| compound | symmetry | system | functional | Seebeck coefficient S at T = 600 K and doping concentration 1e+18 cm⁻³ [uV/K] | Seebeck coefficient S at T = 600 K and doping concentration 1e+19 cm⁻³ [uV/K] | Seebeck coefficient S at T = 600 K and doping concentration 1e+20 cm⁻³ [uV/K] | Seebeck coefficient S at T = 600 K and doping concentration 1e+21 cm⁻³ [uV/K] |
|---|---|---|---|---|---|---|---|
| Zr6O11 | No. 25 | electrons in the conduction band | HSE06 + SOC | -658 | -459 | -262 | -78 |
| Ba5Au2O8 | No. 139 | p-type transport | r2SCAN + SOC | 724 | 526 | 330 | 150 |
| GaAlP2 | R3m | holes | HSE06 + SOC | 646 | 449 | 258 | 96 |
| beta-antimony dioxide | - | electrons in the conduction band | HSE06 + SOC | -610 | -412 | -218 | -61 |